Simulation summary

mBJ gives BaAgAs (P63/mmc) (+3% biaxial strain in the (10-10) plane) a calculated smallest direct gap of 0.371 eV.